## ordered Ge0.25Si0.75 in Fmm2, no. 42
r2SCAN results
G_VRH: 50.26 GPa
E_Hill: 125.5 GPa
Poisson's ratio (Voigt–Reuss–Hill average): 0.249
Vickers hardness (empirical model): 7.590 GPa
longitudinal sound velocity v_l (polycrystalline): 7.102 km s⁻¹

## TiMnRhGe in F-43m, no. 216
LDA results
G_VRH: 108.5 GPa
E_Hill: 283.8 GPa
elastic modulus C11: 399.9 GPa
elastic modulus C12: 167.9 GPa
elastic modulus C44: 103.8 GPa
Poisson's ratio (Voigt–Reuss–Hill average): 0.307

## CdBe3S2Te2 in Pm
PET-MAD-S 1.6 (machine-learned potential) results
G_VRH: 32.52 GPa
E_Hill: 83.12 GPa
Poisson's ratio (Voigt–Reuss–Hill average): 0.278
longitudinal sound velocity v_l (polycrystalline): 4.832 km s⁻¹
transverse elastic wave velocity in the polycrystal: 2.680 km s⁻¹
elastic-constant Debye temperature T_D: 322.0 K

## CuGa2AsS2 in I-4m2, no. 119
PET-MAD-S 1.6 (machine-learned potential) results
G_VRH: 35.73 GPa
E_Hill: 91.89 GPa
elastic modulus C11: 130.8 GPa
elastic modulus C12: 29.02 GPa
elastic modulus C13: 56.00 GPa
elastic modulus C33: 99.78 GPa

## CaMg3H4N4 in P2, no. 3
SOGGA results
G_VRH: 27.45 GPa
E_Hill: 72.61 GPa
maximum zone-centre vibrational frequency of the computational cell: 3128 1/cm
Poisson's ratio (Voigt–Reuss–Hill average): 0.323
longitudinal sound velocity v_l (polycrystalline): 6.714 km s⁻¹
transverse elastic wave velocity in the polycrystal: 3.437 km s⁻¹

## In4Ga2P3Sb3 in Pmm2
PBEsol results
G_VRH: 26.97 GPa
E_Hill: 69.74 GPa
Poisson's ratio (Voigt–Reuss–Hill average): 0.293
Vickers hardness (empirical model): 4.073 GPa
longitudinal sound velocity v_l (polycrystalline): 4.180 km s⁻¹
transverse elastic wave velocity in the polycrystal: 2.263 km s⁻¹

## B5N2P2Sb in R3m, no. 160
PET-OMat-S (machine-learned potential) results
G_VRH: 43.62 GPa
E_Hill: 119.8 GPa
elastic modulus C11: 180.2 GPa
elastic modulus C12: 154.4 GPa
elastic modulus C13: 98.20 GPa
elastic modulus C33: 374.6 GPa

## HgCd4STe4 in R3m, no. 160
Stillinger-Weber (force field) results
G_VRH: 21.05 GPa
E_Hill: 54.76 GPa
elastic modulus C11: 76.08 GPa
elastic modulus C12: 31.88 GPa
elastic modulus C13: 29.19 GPa
elastic modulus C33: 79.77 GPa

## Ba2SrB2O6 in R-3m, no. 166
PET-OMAD-S (machine-learned potential) results
G_VRH: 34.38 GPa
E_Hill: 90.26 GPa
elastic modulus C11: 165.6 GPa
elastic modulus C12: 86.13 GPa
elastic modulus C13: 40.82 GPa
elastic modulus C33: 99.48 GPa

## In5AlAs2Sb4 in P3m1
MACE-MPA-0 (machine-learned potential) results
G_VRH: 18.70 GPa
E_Hill: 49.23 GPa
elastic modulus C11: 75.63 GPa
elastic modulus C12: 32.21 GPa
elastic modulus C13: 26.39 GPa
elastic modulus C33: 80.43 GPa

## LaPt3Ga4 in P4/mmm, no. 123
PET-OMAD-S (machine-learned potential) results
G_VRH: 13.18 GPa
E_Hill: 38.13 GPa
elastic modulus C11: 135.4 GPa
elastic modulus C12: 103.0 GPa
elastic modulus C13: 110.5 GPa
elastic modulus C33: 138.5 GPa

## Pd5AuCu2 in I4/mmm, no. 139
MACE-MPA-0 (machine-learned potential) results
G_VRH: 48.54 GPa
E_Hill: 130.9 GPa
elastic modulus C11: 226.4 GPa
elastic modulus C12: 72.39 GPa
elastic modulus C13: 127.9 GPa
elastic modulus C33: 187.6 GPa

## Ba4Tl3InBiAs3 in Cm, no. 8
MACE-MPA-0+D3(BJ) (machine-learned potential) results
G_VRH: 17.86 GPa
E_Hill: 45.38 GPa
maximum zone-centre vibrational frequency of the computational cell: 131.5 1/cm
energy relative to the composition-weighted average of Ba4Tl3InAs4 and Ba4Tl3InBi4 in their Cm forms: 11.85 meV/atom
Poisson's ratio (Voigt–Reuss–Hill average): 0.271
longitudinal sound velocity v_l (polycrystalline): 2.878 km s⁻¹

## SrZrNi2 in P4/mmm, no. 123
PET-OMat-S (machine-learned potential) results
G_VRH: 30.56 GPa
E_Hill: 79.77 GPa
elastic modulus C11: 122.6 GPa
elastic modulus C12: 56.06 GPa
elastic modulus C13: 32.17 GPa
elastic modulus C33: 128.9 GPa

## ordered Mg0.25Zn0.75F2 in Immm, no. 71
SevenNet-l3i5+D3(BJ) (machine-learned potential) results
G_VRH: 35.77 GPa
E_Hill: 96.06 GPa
Poisson's ratio (Voigt–Reuss–Hill average): 0.343
longitudinal sound velocity v_l (polycrystalline): 5.840 km s⁻¹
transverse elastic wave velocity in the polycrystal: 2.857 km s⁻¹
elastic-constant Debye temperature T_D: 420.1 K

## In6P2As3Sb in P3m1
PBEsol results
G_VRH: 25.23 GPa
E_Hill: 65.74 GPa
elastic modulus C11: 90.73 GPa
elastic modulus C12: 42.18 GPa
elastic modulus C13: 31.22 GPa
elastic modulus C33: 109.6 GPa

## Co4FeRu3 in Im-3m, no. 229
SevenNet-l3i5 (machine-learned potential) results
remark: doubtful: the cell is unstable against strain in DFT
G_VRH: 55.90 GPa
E_Hill: 156.8 GPa
elastic modulus C11: 274.9 GPa
elastic modulus C12: 265.1 GPa
elastic modulus C44: 163.3 GPa
Poisson's ratio (Voigt–Reuss–Hill average): 0.403

## RbScPH in P63mc, no. 186
PET-OMAD-S+D3(BJ) (machine-learned potential) results
G_VRH: 12.99 GPa
E_Hill: 34.57 GPa
elastic modulus C11: 50.56 GPa
elastic modulus C12: 33.05 GPa
elastic modulus C13: 23.44 GPa
elastic modulus C33: 46.74 GPa

## Al3NP2 in P-4m2, no. 115
PET-MAD-S 1.6 (machine-learned potential) results
G_VRH: 67.12 GPa
E_Hill: 167.2 GPa
elastic modulus C11: 206.7 GPa
elastic modulus C12: 42.93 GPa
elastic modulus C13: 81.16 GPa
elastic modulus C33: 161.7 GPa

## CaPdAu4 in F-43m, no. 216
PET-OMAD-S (machine-learned potential) results
G_VRH: 42.51 GPa
E_Hill: 114.6 GPa
elastic modulus C11: 167.7 GPa
elastic modulus C12: 104.2 GPa
elastic modulus C44: 51.71 GPa
Poisson's ratio (Voigt–Reuss–Hill average): 0.348

## YInS2 in R-3m
SevenNet-l3i5 (machine-learned potential) results
G_VRH: 13.14 GPa
E_Hill: 35.12 GPa
elastic modulus C11: 63.46 GPa
elastic modulus C12: 20.89 GPa
elastic modulus C13: 23.26 GPa
elastic modulus C33: 61.43 GPa

## BaLa2Pt in R3m, no. 160
MACE-MPA-0 (machine-learned potential) results
G_VRH: 8.89 GPa
E_Hill: 23.19 GPa
elastic modulus C11: 36.15 GPa
elastic modulus C12: 14.95 GPa
elastic modulus C13: 12.88 GPa
elastic modulus C33: 26.59 GPa

## Ni2CuAl2 in P3m1, no. 156
EAM (force field) results
G_VRH: 16.96 GPa
E_Hill: 48.16 GPa
elastic modulus C11: 123.7 GPa
elastic modulus C12: 104.8 GPa
elastic modulus C13: 69.87 GPa
elastic modulus C33: 166.1 GPa

## ZnPd2Al4 in Cmmm, no. 65
PET-OMat-S (machine-learned potential) results
G_VRH: 37.52 GPa
E_Hill: 101.2 GPa
Poisson's ratio (Voigt–Reuss–Hill average): 0.349
longitudinal sound velocity v_l (polycrystalline): 5.299 km s⁻¹
transverse elastic wave velocity in the polycrystal: 2.552 km s⁻¹
elastic-constant Debye temperature T_D: 339.7 K

## Ge2Si3 in Imma
PET-OMAD-S (machine-learned potential) results
G_VRH: 46.17 GPa
E_Hill: 115.9 GPa
Poisson's ratio (Voigt–Reuss–Hill average): 0.256
Vickers hardness (empirical model): 6.971 GPa
longitudinal sound velocity v_l (polycrystalline): 6.220 km s⁻¹
transverse elastic wave velocity in the polycrystal: 3.563 km s⁻¹

## Ge3Sn2Se4Te in R3m, no. 160
PET-OMAD-S (machine-learned potential) results
G_VRH: 18.65 GPa
E_Hill: 48.65 GPa
elastic modulus C11: 87.41 GPa
elastic modulus C12: 24.46 GPa
elastic modulus C13: 31.76 GPa
elastic modulus C33: 42.55 GPa

## In5AlN3As3 in P3m1
PET-OMat-S (machine-learned potential) results
G_VRH: 27.64 GPa
E_Hill: 73.45 GPa
elastic modulus C11: 108.0 GPa
elastic modulus C12: 49.04 GPa
elastic modulus C13: 47.48 GPa
elastic modulus C33: 142.6 GPa

## InAl2NAs2 in P3m1
PET-OMat-S (machine-learned potential) results
G_VRH: 38.95 GPa
E_Hill: 99.64 GPa
elastic modulus C11: 135.0 GPa
elastic modulus C12: 47.10 GPa
elastic modulus C13: 38.30 GPa
elastic modulus C33: 159.6 GPa

## SrAg5Ga in I-4m2, no. 119
SevenNet-l3i5 (machine-learned potential) results
G_VRH: 12.77 GPa
E_Hill: 35.92 GPa
elastic modulus C11: 70.62 GPa
elastic modulus C12: 63.85 GPa
elastic modulus C13: 48.49 GPa
elastic modulus C33: 117.0 GPa

## Ba2PtSe in P4/mmm, no. 123
PET-MAD-S 1.6+D3(BJ) (machine-learned potential) results
G_VRH: 22.79 GPa
E_Hill: 57.84 GPa
elastic modulus C11: 73.01 GPa
elastic modulus C12: 40.60 GPa
elastic modulus C13: 13.39 GPa
elastic modulus C33: 94.86 GPa

## Zn2SnSiO6 in R3, no. 146
SevenNet-0+D3(BJ) (machine-learned potential) results
G_VRH: 40.88 GPa
E_Hill: 113.3 GPa
elastic modulus C11: 318.8 GPa
elastic modulus C12: 162.4 GPa
elastic modulus C13: 89.29 GPa
elastic modulus C33: 221.7 GPa

## Mo3S2SeTe3 in Cm
PET-OMAD-S+D3(BJ) (machine-learned potential) results
G_VRH: 40.64 GPa
E_Hill: 102.8 GPa
Poisson's ratio (Voigt–Reuss–Hill average): 0.265